Simulation summary

TiAl3 (I4/mmm), dissolved Sc, rich limits set by the pure elements or spontaneous vacancies, ignoring other compounds
functional: optB86b-vdW on r2SCAN geometries
remark: the same calculation in r2SCAN missed its lab check; this route is in doubt
activation energy for Al-vacancy-mediated diffusion at equilibrium under Ti-rich conditions, referenced to the most stable site: 2.81 eV
equilibrium activation energy for diffusion by the Al vacancy mechanism, relative to its most stable site (Al-rich limit): 5.17 eV